Task: estimate the r2SCAN+rVV10 result for CrTlCsGeBr₆ (I4/m).
Answer: atomic volume 30.9 Å3/atom